Computed values

1. zinc blende GaP [F-43m], (1 1 0) surface plane, 5.8 Å thick film: LDA specific surface energy 1.07 J/m^2 [experiment: surface energy = 0.94 J/m² ((110) face, fracture energy, fracture experiments)]
2. Rb5H4Cl [I4/mmm], (0 0 1) surface plane, 9.3 Å thick film: r2SCAN (remark: doubtful: it includes the strain energy of another functional's geometry) specific surface energy 0.12 J/m^2